The band of the bend of HfH bonded to two Cl and two O (mixed with the motion of the slab's own bonds; Si-O stretch of OH bonded to Hf and Si; one mode per cell) at the reacting site after the step O-HfCl3* + H2 → O-HfHCl2* + HCl (earlier: HfCl4 binds at O-H and loses Cl as HCl) on OH-terminated α-cristobalite SiO2(101) with 4.9 single Si-OH groups per nm² (1.6 nm² supercell) was studied in HSE06-D3(BJ) (remark: not checked against measurements; the product may have lower forms; less sure, as it couples to atoms that were held), where its out-of-plane IR intensity per cell equals 100 km/mol.
The band of the Si-N stretch of NH2 bonded to Si (mixed with the motion of the slab's own bonds; 6 modes per cell) at the reacting site after the step N-H* + MoF6 → N-MoF5* + HF on β-Si3N4(0001) with NH2 and NH coverages of 6.0 and 6.0 nm⁻² (1.5 nm² supercell) was studied in r2SCAN+rVV10 (remark: not checked against measurements; other bonds also changed, which the equation doesn't show; the product may have lower forms), where its out-of-plane IR intensity per cell equals 72 km/mol.
Within r2SCAN+rVV10, the band of the W-F stretch of F bonded to W (one mode per cell) at the reacting site before the step WF5* → WF4* + F* (earlier: WF6 dissociates at its bond to F) on pristine Ru(0001) (1.0 nm² supercell) (remark: not checked against measurements) is found to have an out-of-plane IR intensity per cell of 54 km/mol.
The band of the Zn-C stretch of CH2 bonded to C and Zn (mixed with the Ga-O stretch of O bonded to Ga, In and Zn; one mode per cell) at the reacting site before the step O-H* + O-ZnEt* → (O)2Zn* + C2H6 (earlier: ZnEt2 binds at O-H and loses Et as C2H6) on amorphous InGaZnO4 with 6.9 OH per nm² (1.2 nm² cell) was studied in r2SCAN+rVV10 (remark: not checked against measurements; one small patch, and a learned potential made the glass), where its out-of-plane IR intensity per cell equals 8.6 km/mol.
Within PBEsol, the band of the Si-Cl stretch of Cl bonded to Si (one mode per cell) at the reacting site after the step GeCl4(g) → GeCl3* + Cl* (at two bonded surface atoms (bare Si and bare Si)) on Si(110) covered with hydrogen except at the reacting site (1.3 nm² supercell) (remark: not checked against measurements; the product may have lower forms; rough, from few k-points) is found to have an absolute IR intensity A per cell (E ∥ surface, both directions summed) of 45 km/mol.
The band of the bend of OH bonded to two Hf (the lower in wavenumber of 2 such; one mode per cell) at the reacting site before the step O-H* + Ru(EtCp)(dmpd) → O-Ru(EtCp)* + Hdmpd (dmpd = 2,4-dimethylpentadienyl) on hydroxylated monoclinic HfO2(-111), with 2.3 terminal OH and 2.3 bridging OH per nm² (1.3 nm² cell) was studied in r2SCAN+rVV10 (remark: not checked against measurements), where its out-of-plane IR intensity per cell equals 34 km/mol.